DFT results

Task: estimate the RPBE//r2SCAN+rVV10 result for the reaction Al(SCH3)2* + F* → Al vacancy + AlF(SCH3)2(g) at a top Al atom (originally bonded to 6 F) on α-AlF3(01-12) at its sixfold-coordinated site (1.92 nm² cell) (remark: not checked against measurements).
Answer: desorption energy of the etch product 2.47 eV